Calculated properties

Q: What does r2SCAN give for a neutral hydrogen interstitial defect in MgCd<sub>2</sub>SeTe<sub>2</sub> (P3m1, No. 156) (relative to the pure elements, supercell of 36 atoms)?
A: The formation energy is 1.78 eV.

Task: estimate the PET-OMat-S (machine-learned potential) result for neutral antisite silicon on the germanium sublattice (site 5 of 5) in ordered Si<sub>0.5</sub>Ge<sub>0.3125</sub>Sn<sub>0.1875</sub> (P3m1, No. 156) (relative to the pure elements, supercell of 64 atoms).
Answer: formation energy 0.06 eV

Task: estimate the PBEsol result for a neutral boron interstitial defect in Zr<sub>4</sub>IrGa (I422, No. 97) (relative to the pure elements, supercell of 24 atoms).
Answer: formation energy 0.42 eV

Q: What does PBEsol give for a neutral S vacancy in YSO (Cmce) (36-atom cell, from the pure elements) (remark: doubtful: it relaxed to a cell whose proportions differ from the given one's by over 8%)?
A: The formation energy is 0.15 eV.

Task: estimate the r2SCAN result for neutral antisite cobalt on the iridium sublattice in Ir<sub>2</sub>CoAl<sub>3</sub> (P4/mmm, No. 123) (relative to the pure elements, supercell of 24 atoms).
Answer: formation energy 1.13 eV

Q: What does BEEF-vdW give for a neutral vacancy on the tin sublattice in Pd<sub>5</sub>SnGe (P4/mmm, No. 123) (relative to the pure elements, supercell of 28 atoms) (remark: doubtful: it includes the strain energy of another functional's geometry)?
A: The formation energy is 2.77 eV.

Q: What does HSE06 give for neutral antisite tin on the bismuth sublattice in InSnBi (P3m1, No. 156) (relative to the pure elements, supercell of 27 atoms) (remark: doubtful: it includes the strain energy of another functional's geometry)?
A: The formation energy is -0.04 eV.

Q: What does PBEsol give for a neutral vacancy on the hafnium sublattice in Ba<sub>3</sub>ScHf<sub>2</sub>O<sub>9</sub> (P-3m1, No. 164) (relative to the pure elements, supercell of 30 atoms)?
A: The formation energy is 17.64 eV.

Q: What does SevenNet-0 (machine-learned potential) give for neutral antisite arsenic on the aluminum sublattice (site 4 of 4) in Al<sub>4</sub>N<sub>2</sub>PAs (R3m, No. 160) (relative to the pure elements, supercell of 32 atoms)?
A: The formation energy is 2.76 eV.

Task: estimate the r2SCAN result for a neutral vacancy on the tin sublattice (4-fold site) in Au<sub>2</sub>Sn<sub>3</sub> (P6<sub>3</sub>/mmc, No. 194) (supercell size: 40 atoms, chemical potential limit: Sn-rich) (remark: doubtful).
Answer: formation energy 0.34 eV

Q: What does PBEsol give for a neutral Ni vacancy in FePt2Ni (P4/mmm) (32-atom cell, from the pure elements)?
A: The formation energy is 1.60 eV.

Q: What does HSE06 give for a neutral vacancy on the aluminum sublattice (14-fold site) in Rh<sub>2</sub>CoAl<sub>3</sub> (P4/mmm, No. 123) (relative to the pure elements, supercell of 24 atoms) (remark: doubtful: it includes the strain energy of another functional's geometry)?
A: The formation energy is 3.54 eV.

Q: What does SevenNet-l3i5 (machine-learned potential) give for a neutral vacancy on the silver sublattice in Li<sub>2</sub>CaAg<sub>2</sub>As<sub>2</sub> (R-3m, No. 166) (relative to the pure elements, supercell of 28 atoms)?
A: The formation energy is 0.56 eV.

Task: estimate the HSE06 result for a neutral K interstitial in CsK2Cu3Sb2 (R-3m) (32-atom cell, from the pure elements) (remark: doubtful: it includes the strain energy of another functional's geometry).
Answer: formation energy 1.49 eV

Q: What does PBEsol+D3(BJ) give for neutral antisite gallium on the antimony sublattice (site 2 of 3) in Ga<sub>7</sub>P<sub>2</sub>As<sub>2</sub>Sb<sub>3</sub> (Cm, No. 8) (relative to the pure elements, supercell of 28 atoms) (remark: doubtful: it includes the strain energy of another functional's geometry)?
A: The formation energy is 1.09 eV.

Task: estimate the MACE-MPA-0 (machine-learned potential) result for a neutral Mn vacancy in a sheet of TiMn2S6 (27-atom cell, from the pure elements).
Answer: formation energy 3.85 eV

Q: What does PBEsol give for a neutral copper interstitial defect in Ge<sub>7</sub>C (Imm2, No. 44) (supercell size: 32 atoms, chemical potential limit: C-rich)?
A: The formation energy is 0.72 eV.

Task: estimate the rVV10 result for a neutral Pt vacancy in VPtS4 (C2/m) (36-atom cell, from the pure elements).
Answer: formation energy 2.86 eV

Task: estimate the r2SCAN result for a neutral vacancy on the strontium sublattice in SrZn<sub>2</sub>AlSi (I4mm, No. 107) (relative to the pure elements, supercell of 25 atoms) (remark: doubtful).
Answer: formation energy 3.30 eV

Q: What does LDA give for a neutral vacancy on the platinum sublattice in Ba<sub>3</sub>PtO<sub>4</sub> (I4/mmm, No. 139) (relative to the pure elements, supercell of 32 atoms) (remark: doubtful: it includes the strain energy of another functional's geometry)?
A: The formation energy is 2.08 eV.

Task: estimate the SevenNet-l3i5 (machine-learned potential) result for neutral antisite antimony on the phosphorus sublattice in ordered In<sub>0.5</sub>Ga<sub>0.5</sub>P<sub>0.25</sub>Sb<sub>0.75</sub> (Amm2, No. 38) (relative to the pure elements, supercell of 32 atoms).
Answer: formation energy 0.12 eV

Task: estimate the PET-MAD-S 1.6 (machine-learned potential) result for a neutral vacancy on the sulfur sublattice (site 2 of 5) in ordered Cd<sub>0.2</sub>Hg<sub>0.6</sub>Zn<sub>0.2</sub>S (Cm, No. 8) (relative to the pure elements, supercell of 30 atoms).
Answer: formation energy 1.58 eV

Q: What does optB86b-vdW give for neutral antisite copper on the palladium sublattice (site 2 of 7) in Pd<sub>14</sub>CuBi (Amm2, No. 38) (relative to the pure elements, supercell of 32 atoms) (remark: doubtful: it includes the strain energy of another functional's geometry)?
A: The formation energy is -0.28 eV.

Task: estimate the PBEsol result for neutral interstitial gold in Au<sub>9</sub>CuIn<sub>2</sub> (P4/mmm, No. 123) (relative to the pure elements, supercell of 24 atoms).
Answer: formation energy 2.38 eV